- adsorbed Zn monomer on Ge(100)-(2×1) with one H at each end of every surface dimer: r²SCAN+rVV10 nearest-neighbor H distance at the saddle point of the minimum-barrier hop 2.59 Å, height above the topmost atom of the clean surface at the saddle point of the lowest-barrier hop 1.32 Å, net Bader charge at the saddle point of the lowest-energy hopping path 0.04 e, adatom spin moment magnitude (Hirshfeld) at the lowest-barrier hopping saddle point 0.00 μB